With r²SCAN, we obtain for an ordered alloy formed by replacing 1 out of every 6 Ga atoms with Al in GaN (space group P6_3mc, hexagonal) (hexagonal wurtzite, P31m-symmetric Ga5AlN6 cell with no net charge, shear deformation in the (10-10)[-12-10] system, otherwise stress-free) a change in volume when sheared to 21% strain of -1.3 %, a change in volume when sheared to 24.5% strain of -2.0 %, a change in volume when sheared to 28% strain of -2.8 % and a change in volume when sheared to 31.5% strain of -3.9 %.

Calculations on NiSi (space group Pnma, orthorhombic) (MnP-type, b < a < c, equibiaxial tensile strain in the (100) plane, relaxed along the plane normal) with r²SCAN yield a change in volume when biaxially strained by 7% of 7.8 %, a change in volume when biaxially strained by 7.2% of 8.0 %, a change in volume when biaxially strained by 7.5% of 7.9 % and a change in volume when biaxially strained by 8% of 8.3 %.

Calculations on an ordered alloy formed by replacing 1 out of every 32 Si atoms with Ge in Si (space group Fd-3m, cubic) (charge-neutral Si31Ge cell with I-43m symmetry, sheared on the (111) plane in the [11-2] direction, remaining stresses relaxed to zero) with r²SCAN yield a change in volume when sheared to 35% strain of -4.6 %, a change in volume when sheared to 38.5% strain of -5.6 % and a change in volume when sheared to 42% strain of -6.5 %.

With r²SCAN, we obtain for Ta (space group Im-3m, cubic) (under negative hydrostatic pressure) a ΔV/V0 at an average linear strain of 0.8% of 2.4 %, a ΔV/V0 at an average linear strain of 2% of 6.1 %, a ΔV/V0 at an average linear strain of 4% of 12.5 % and a ΔV/V0 at an average linear strain of 6% of 19.1 %.

Calculations on Al (space group Fm-3m) (in uniaxial strain normal to (100), lateral lattice held) with r²SCAN yield a dilatation at 18% applied strain in tension of 18.0 % and a dilatation at 21% applied strain in tension of 21.0 %.

With r²SCAN, we obtain for BaTiO3 (space group P4mm, tetragonal) (tetragonal perovskite structure, in tension along [110], other stresses relaxed) (remark: in r2SCAN the structure is unstable, or nearly so, even before it's strained) a dilatation at 15% applied strain in tension of 7.5 %, a dilatation at 17.5% applied strain in tension of 9.4 %, a dilatation at 20% applied strain in tension of 11.2 %, a dilatation at 22.5% applied strain in tension of 13.3 %, a dilatation at 25% applied strain in tension of 15.3 % and a dilatation at 27.5% applied strain in tension of 17.6 %.

Calculations on an ordered alloy with Sc on 1 of 8 Al sites in AlN (space group P63mc) (wurtzite structure, neutral Al7ScN8 cell of symmetry P3m1, in shear on (10-10) along [-12-10], other stresses relaxed) with r²SCAN yield a change in volume when sheared to 1.4% strain of 0.0 %, a change in volume when sheared to 3.5% strain of 0.0 %, a change in volume when sheared to 7% strain of -0.2 %, a change in volume when sheared to 10.5% strain of -0.5 %, a change in volume when sheared to 14% strain of -1.0 % and a change in volume when sheared to 17.5% strain of -1.7 %.

Calculations on LiTaO3 (space group R3c, rhombohedral) (LiNbO3-type phase, uniaxially strained normal to (10-10), no Poisson relaxation) with r²SCAN yield a dilatation at 1.2% applied strain in tension of 1.2 %, a dilatation at 3% applied strain in tension of 3.0 %, a dilatation at 6% applied strain in tension of 6.0 %, a dilatation at 7.5% applied strain in tension of 7.5 %, a dilatation at 8.1% applied strain in tension of 8.1 % and a dilatation at 8.6% applied strain in tension of 8.6 %.

With r²SCAN, we obtain for W (space group Im-3m, cubic) (under negative hydrostatic pressure) (remark: past the first instability in r2SCAN) a ΔV/V0 at an average linear strain of 12% of 40.5 %, a ΔV/V0 at an average linear strain of 14% of 48.2 %, a ΔV/V0 at an average linear strain of 16% of 56.1 %, a ΔV/V0 at an average linear strain of 18% of 64.3 % and a ΔV/V0 at an average linear strain of 20% of 72.8 %.

Calculations on ZnO (space group P63mc) (wurtzite structure, in shear on (10-10) along [0001], other stresses relaxed) with r²SCAN yield a change in volume when sheared to 21% strain of -2.0 %, a change in volume when sheared to 24.5% strain of -2.7 % and a change in volume when sheared to 28% strain of -3.6 %.

With r²SCAN, we obtain for LiNbO3 (space group R3c) (LiNbO3-type structure, in tension along [10-11], other stresses relaxed) (remark: past the first instability in r2SCAN) a dilatation at 9.4% applied strain in tension of 6.4 %.

With r²SCAN, we obtain for an ordered alloy formed by replacing 1 out of every 8 Ga atoms with Zn in GaAs (space group F-43m, cubic) (electrically neutral F-43m cell of Ga7ZnAs8, tensile test along [111], fully relaxed apart from the imposed strain) a dilatation at 1% applied strain in tension of 0.5 %, a dilatation at 2.5% applied strain in tension of 1.4 %, a dilatation at 5% applied strain in tension of 2.8 %, a dilatation at 7.5% applied strain in tension of 4.4 %, a dilatation at 10% applied strain in tension of 6.3 % and a dilatation at 12.5% applied strain in tension of 8.3 %.

Calculations on Rh (space group Fm-3m, cubic) (relaxed (111)[11-2] shear, constant hydrostatic P = 8 GPa, stress and strain measured from the pressurized state) with r²SCAN yield a change in volume when sheared to 17.5% strain of 1.2 %.

Calculations on ZrB2 (space group P6/mmm, hexagonal) (AlB2-type, (11-22)[11-2-3] shear, other stress components relaxed) with r²SCAN yield a change in volume when sheared to 1.4% strain of -0.1 %, a change in volume when sheared to 3.5% strain of -0.1 %, a change in volume when sheared to 7% strain of -0.2 %, a change in volume when sheared to 10.5% strain of -0.1 %, a change in volume when sheared to 14% strain of 0.0 % and a change in volume when sheared to 17.5% strain of 0.3 %.

With r²SCAN, we obtain for SiC (space group P6_3mc, hexagonal) (4H structure, (0001)[2-1-10] shear strain applied, other strain components free to relax) a change in volume when sheared to 1.4% strain of 0.0 %, a change in volume when sheared to 3.5% strain of 0.0 %, a change in volume when sheared to 7% strain of 0.0 %, a change in volume when sheared to 10.5% strain of -0.1 %, a change in volume when sheared to 14% strain of -0.2 % and a change in volume when sheared to 17.5% strain of -0.3 %.

Calculations on ZrO2 (space group P4_2/nmc, tetragonal) (tetragonal structure, in shear on (011) along [100], other stresses relaxed) with r²SCAN yield a change in volume when sheared to 1.4% strain of 0.1 %, a change in volume when sheared to 2.4% strain of 0.2 %, a change in volume when sheared to 3% strain of 0.4 %, a change in volume when sheared to 3.5% strain of 0.5 %, a change in volume when sheared to 3.9% strain of 0.7 % and a change in volume when sheared to 4.4% strain of 1.0 %.

With r²SCAN, we obtain for WSi2 (space group I4/mmm, tetragonal) (C11b crystal, shear plane (110), shear direction [1-11], cell otherwise free to relax) a change in volume when sheared to 21% strain of 2.7 %, a change in volume when sheared to 24.5% strain of 3.6 % and a change in volume when sheared to 28% strain of 4.5 %.

Calculations on Ge (space group Fd-3m) (under a constant hydrostatic pressure of 8 GPa, in tension along [100], other stresses relaxed, stress and strain counted from the hydrostatic state) with r²SCAN yield a dilatation at 15% applied strain in tension of 6.7 %, a dilatation at 17.5% applied strain in tension of 7.8 % and a dilatation at 20% applied strain in tension of 8.9 %.

With r²SCAN, we obtain for Ru (space group Fm-3m, cubic) ([111] tensile deformation with full transverse and shear relaxation) (remark: past the first instability in r2SCAN) a dilatation at 5% applied strain in tension of 3.3 %, a dilatation at 7.5% applied strain in tension of 5.1 %, a dilatation at 10% applied strain in tension of 6.9 %, a dilatation at 12.5% applied strain in tension of 8.7 %, a dilatation at 15% applied strain in tension of 10.4 % and a dilatation at 17.5% applied strain in tension of 12.1 %.

Calculations on TaN (space group P-6m2) (WC-type structure, under a constant hydrostatic pressure of 4 GPa, in shear on (0001) along [1-100], other stresses relaxed, stress and strain counted from the hydrostatic state) with r²SCAN yield a change in volume when sheared to 17.5% strain of 2.4 %, a change in volume when sheared to 19.2% strain of 2.9 % and a change in volume when sheared to 21% strain of 3.4 %.

With r²SCAN, we obtain for SiO2 (space group P3_121, trigonal) (α-quartz phase, sheared on the (0001) plane in the [-12-10] direction, remaining stresses relaxed to zero) (remark: the indices depend on the axes' setting, which may be turned 180° about c from the usual one; past the peak, where the crystal may have given way; past the first instability in r2SCAN) a change in volume when sheared to 14.9% strain of 0.9 %.

Calculations on C (space group Fd-3m, cubic) ([100] tensile deformation with full transverse and shear relaxation) with r²SCAN yield a dilatation at 30% applied strain in tension of 33.8 %, a dilatation at 32.5% applied strain in tension of 37.6 %, a dilatation at 35% applied strain in tension of 41.6 %, a dilatation at 37.5% applied strain in tension of 45.6 %, a dilatation at 40% applied strain in tension of 49.9 % and a dilatation at 42.5% applied strain in tension of 53.9 %.

Calculations on InP (space group F-43m, cubic) (under uniaxial compression along [110], all other stress components relaxed) with r²SCAN (remark: past the first instability in r2SCAN) yield a dilatation ΔV/V0 at an applied compressive strain of 21% of -10.4 % and a dilatation ΔV/V0 at an applied compressive strain of 22% of -9.5 %.

With r²SCAN, we obtain for TiN (space group Fm-3m, cubic) ([100] tensile deformation with full transverse and shear relaxation) (remark: past the first instability in r2SCAN) a dilatation at 10% applied strain in tension of 6.8 %, a dilatation at 12.5% applied strain in tension of 8.5 %, a dilatation at 15% applied strain in tension of 10.2 % and a dilatation at 17.5% applied strain in tension of 11.9 %.